First-principles data

SiH3Me adsorbed on hydroxylated α-Al2O3(0001), with 15.3 bridging OH per nm² (undissociated, 0.73 molecules/nm²) was studied in r2SCAN+rVV10, where its sum of the net atomic Bader charges over the adsorbate equals 0.01 e and its vacuum-level change caused by the adsorbate equals 0.13 eV.
Within r2SCAN+rVV10 in VASP, NH3(ads) on clean Cu(100) (undissociated, 0.99 molecules/nm²) (remark: this method missed its lab check) is found to have an E_slab+ads − E_slab − E_ads,free of -0.89 eV.
Within transition-state theory on rev-vdW-DF2//r2SCAN+rVV10, (1-ethyl-1,4-cyclohexadiene)(ethylbenzene)ruthenium adsorbed on a full inhibitor layer of trimethoxy(propyl)silane (bound by Si(nPr)(OMe)3 → SiC6H15O3* + ½ H2; 1.9 per nm²) on bare Ru(0001) (1.57 nm² cell) (remark: not checked against measurements; with estimated vibrations) is found to have a 150 °C rate constant for desorption as the intact molecule, as log10(k/s⁻¹) of 11.7.
Within rev-vdW-DF2//r2SCAN+rVV10, the etch step *Sr + *OH + HCl(g) → *Sr-Cl + H2O(g) (HCl turning OH into H2O, with its Cl going to Sr) on hydroxylated tetragonal SrTiO3(001), SrO-ended, with 3.3 OH that bridge two Sr and 3.3 lattice OH per nm² (surface unit cell of 1.21 nm²) (remark: not checked against measurements; the surface is metastable, as it has a lower form) is found to have a ΔE_rxn (separated reactants → separated products) of -0.45 eV, a best-site net reaction energy including product desorption, relative to the separated reactants of -1.02 eV and an energy of the adsorbed products relative to the separated reactants, before desorption of -1.57 eV.